{"compound": "inverse spinel Zn2SnO4", "space_group": "P4122", "system": "phosphorus-on-tin substitution", "method": "DFT (r2SCAN)", "Bader charge on P for defect charge state q = +1 [e]": 3.64}